| Compound | Space group | System | Theory | Remark | Result |
|---|---|---|---|---|---|
| CEuSeZn2 | P3m1, No. 156 | -3% biaxial strain parallel to (0001) | GGA-PBE | - | atomic volume 17.5 A^3/atom |
| Ga4AlAs5 | I-4 | - | GGA-PBEsol | - | hole effective mass (harmonic mean over directions) 0.106 m_0 |
| ordered GaP0.5As0.5 | R3m, No. 160 | lattice fixed to that of In2PAs | PBE+D3 | without LO-TO splitting | maximum zone-center phonon frequency (no LO-TO splitting) 264 cm^-1 |
| ordered Sr0.5Ca0.5MnBi2 | P4mm, No. 99 | [100] axis strained uniaxially by -2.4% | GGA-PBEsol | not the ground state | atomic volume 27.1 A^3/atom |
| Ge2PbSi | P-4m2, No. 115 | - | PET-OMAD-S (machine-learned potential) | - | incompressibility 54 GPa |
| ordered W0.5Mo0.5Te2 | P-6m2, No. 187 | - | DFT-LDA | - | atomic volume 24.2 A^3/atom |
| GaN2Y | I4_1/amd, No. 141 | - | GGA-PBEsol | - | conduction-band effective mass 0.41 m_0 |
| WRe2SnTe8 | Pm | - | PBE+D3(BJ) | - | unit-cell parameter a 6.265 angstrom; cell parameter along the b axis 3.486 angstrom; lattice parameter c 13.96 angstrom; mass per unit volume 9.245 g/cc; average nearest-neighbor distance ⟨d_NN⟩ 2.750 angstrom; cell angle beta (conventional cell) 93.17 ° |